crystal & space group & system & theory & remark & result \\
\hline
PdNi3 & R-3m & - & vdW-DF2 & - & computed electronic band gap 0.00 eV \\
RhCo2 & Fd-3m & Ir substituting for Rh, 1 in 8 & LDA & - & density of states within about 0.4 eV of the Fermi energy 1.413 states/eV per atom; net spin magnetization integrated over the cell 35.67 μ_B; maximum site-projected spin moment 1.791 μ_B \\
Ir$_{3}$Ru & Pm$\bar{3}$m & cobalt replacing iridium, substituted fraction x = 1/24 & PBEsol & - & density of states within about 0.4 eV of the Fermi energy 0.909 states/eV per atom; spin polarization near E$_{F}$ -0.53 %; net spin magnetization integrated over the cell 1.415 μ_B; maximum site-projected spin moment 1.074 μ_B \\
AuCuSi & F$\bar{4}$3m & neutral oxygen in an interstitial position, 24 atoms per supercell, pure elements as reference & r²SCAN+D3(BJ) & doubtful & ΔE$_{f}$ -1.14 eV \\
(10$\bar{1}$0) MgZn2-type CaCd$_{2}$ surface & - & 10.3 Å thick film & r2SCAN & - & E$_{vac}$ − E$_{F}$ 3.17 eV \\
(110) pyrite-type O$_{2}$Pt surface & - & 10.4 Å thick film & r2SCAN & - & avg. NN distance r$_{NN}$ 1.974 Å; height difference between the highest and lowest nuclei in the film 10.05 Å; shortest interatomic distance d$_{min}$ 1.855 Å \\
Mo$_{3}$N$_{6}$TiZr$_{2}$ & P312 & - & r²SCAN-L & - & density of states within about 0.4 eV of the Fermi energy 0.356 states/eV per atom \\
Co$_{4}$Ir$_{2}$Pt & Imm2 & - & PET-OMat-S (machine-learned potential) & - & K$_{0}$ 128 GPa \\
CuNi$_{6}$Pt & P4/mmm & - & r2SCAN & - & net magnetization 0.59 μ_B/atom \\
(010) Ag$_{7}$Cu$_{3}$ surface & Amm2 & 7.9 Å thick film & r²SCAN+SOC & - & E$_{vac}$ − E$_{F}$ 4.22 eV \\
Nb$_{6}$RhW & Pm$\bar{3}$ & neutral rhodium-on-niobium antisite, 32-atom host supercell & PBEsol & - & density of states within about 0.4 eV of the Fermi energy 0.976 states/eV per atom \\
(10$\bar{1}$0) Cu$_{2}$MgPtSc$_{4}$ surface & R$\bar{3}$m & 6.7 Å thick film & r²SCAN+D3(BJ)-ATM & doubtful: it includes the strain energy of another functional's geometry & E$_{surf}$ 1.60 J/m^2 \\
AlB$_{6}$InN$_{6}$P$_{2}$ & C2 & - & TM & doubtful: it includes the strain energy of another functional's geometry & energy relative to the composition-weighted average of AlB$_{3}$N$_{3}$P and InB$_{3}$N$_{3}$P in their Imm2 forms -14.05 meV/atom \\
MgRuNiAl & F-43m & (110) surface, 16.8 Å film & MVS & - & E$_{vac}$ − E$_{F}$ 4.39 eV \\
(100) As$_{3}$Ga$_{2}$In$_{3}$Sb$_{2}$ surface & Imm2 & 8.6 Å thick film & SOGGA & - & ionization potential 4.52 eV \\
Ba$_{2}$Bi$_{5}$Ga & I4mm & - & PBEsol & - & lattice parameter a 6.924 Å; c-axis lattice parameter 10.68 Å \\
TiIrO4 & Pmn21 & neutral Ti-on-Ir antisite, 48-atom cell, from the pure elements & PET-MAD-S 1.6 (machine-learned potential) & - & ΔE$_{f}$ -7.00 eV \\
INpO & P4/nmm & - & HSE06+D3(BJ) & - & net magnetization 1.33 μ_B/atom \\
SrBi2TiO6 & R3 & Ge substituting for Bi (6-fold site), 1 in 6 & r2SCAN & - & net spin magnetization integrated over the cell 1 μ_B; maximum site-projected spin moment 0.174 μ_B \\
CaAuInGa & Cmc21 & - & r2SCAN & - & V/N 21.7 Å³ per atom \\
CuInSTe & Cc & (010) surface, 4.1 Å film & PBEsol & - & electron affinity (EA) 3.83 eV \\
Ti3Pd4In2 & P-3m1 & (10-10) surface, 11.5 Å film & HSE06 & - & E$_{vac}$ − E$_{F}$ 4.08 eV \\
MnBiSe2Br & Pnma & (001) surface, 12.7 Å film & HSEsol & not the ground state & computed electronic band gap 1.22 eV \\
Al$_{2}$Se$_{4}$Te & I4/m & - & r2SCAN & - & electron effective mass 0.72 m_e \\
(11$\bar{2}$0) GeSn$_{4}$Te$_{5}$ surface & R$\bar{3}$m & 8.8 Å thick film & r2SCAN & - & electron affinity (EA) 3.97 eV \\
(010) Cd$_{4}$HgSe$_{2}$Te$_{3}$ surface & R3m & 4.5 Å thick film & r²SCAN+D3(BJ) & - & electron affinity (EA) 3.51 eV \\
S$_{5}$TaTe$_{3}$W$_{3}$ & Pm & neutral tantalum-on-tellurium antisite (site 2 of 3), 24-atom host supercell & HSE06 & - & density of states within about 0.4 eV of the Fermi energy 0.122 states/eV per atom \\
TaPt2 & I4/mmm & - & LDA & - & ΔH$_{f}$ -0.75 eV atom⁻¹ \\
C$_{8}$Si$_{5}$Ti$_{3}$ & Pm & nitrogen replacing carbon (site 3 of 8), substituted fraction x = 1/16 & r2SCAN & - & net spin magnetization integrated over the cell 1 μ_B; maximum site-projected spin moment 0.122 μ_B \\
Ag$_{3}$Pd$_{4}$ & - & (101) surface slab, roughly 8 Å in thickness, a {771} face of the cubic parent, outermost silver substituted with zinc & r2SCAN & - & density of states within about 0.2 eV of the Fermi energy 0.714 states/eV per atom \\
Mg$_{2}$Pd$_{3}$Pt & Cmmm & - & SOGGA & - & density of states within about 0.4 eV of the Fermi energy 0.536 states/eV per atom \\
(001) Ir$_{3}$Ti$_{4}$ surface & P$\bar{1}$ & 11.7 Å thick film & HSE06 & - & density of states within about 0.2 eV of the Fermi energy 0.578 states/eV per atom \\